Relaxed structures from a DFT study of the aqueous oxidation of the Si-H bond of SiH(SiH3)F-H (a cluster model of silicon) by HO2⁻; 3 further explicit waters, multistep oxidation

They can include metastable forms and fragments. Learned potentials proposed many of the starting structures.

The reactants' complex (1 F, 12 H, 5 O and 2 Si atoms, charge -1, singlet), relaxed in B3LYP-D4 in a continuum of water:
20
pbc="F F F"
F 0.541 1.725 -2.347
Si 0.8 0.195 -1.711
Si 1.731 0.718 0.371
H -0.559 -0.375 -1.784
O -1.202 0.295 0.967
O -1.213 0.767 2.352
O 1.195 -2.12 -0.882
O -2.165 2.309 -0.38
O -0.654 -2.199 1.059
H 1.725 -0.364 -2.723
H 3.184 1.002 0.155
H 1.66 -0.358 1.386
H 1.154 1.969 0.933
H -0.428 1.342 2.39
H 0.972 -2.74 -1.593
H 0.498 -2.259 -0.182
H -1.804 1.517 0.141
H -3.059 2.447 -0.036
H -0.905 -1.198 1.04
H -1.471 -2.674 0.846

The products' complex (1 F, 12 H, 5 O and 2 Si atoms, charge -1, singlet), relaxed in B3LYP-D4 in a continuum of water:
20
pbc="F F F"
F -0.38 -0.299 -3.007
Si 0.741 0.049 -1.842
Si 1.08 2.378 -1.991
H -0.567 1.831 1.575
O 0.215 -0.394 -0.409
O 0.117 1.166 1.739
O 0.648 -2.558 1.043
O -2.386 -0.835 0.268
O -0.981 -1.179 2.902
H 1.935 -0.717 -2.308
H 2.177 2.802 -1.077
H -0.152 3.113 -1.589
H 1.445 2.817 -3.367
H 0.166 0.635 0.891
H 0.193 -3.298 0.615
H 0.517 -1.78 0.423
H -2.218 -0.999 1.214
H -1.475 -0.655 -0.077
H -0.433 -1.784 2.353
H -0.643 -0.293 2.644

An intermediate (1 F, 12 H, 5 O and 2 Si atoms, charge -1, singlet), relaxed in B3LYP-D4 in a continuum of water:
20
pbc="F F F"
F 1.495 -1.774 3.336
Si 0.783 -1.348 1.765
Si -0.286 0.506 2.766
H 0.041 -2.642 1.734
O 0.226 -0.929 0.056
O -1.222 -0.981 -0.049
O -1.731 1.489 -1.053
O -0.07 1.358 -3.22
O 1.255 -0.87 -2.391
H 2.147 -1.232 1.164
H -1.449 0.09 3.609
H 0.638 1.226 3.694
H -0.802 1.533 1.817
H -1.435 -0.07 -0.388
H -1.118 1.533 -1.831
H -1.375 2.125 -0.413
H 0.456 0.552 -2.977
H 0.581 2.072 -3.299
H 0.984 -1.676 -2.855
H 0.883 -0.959 -1.468
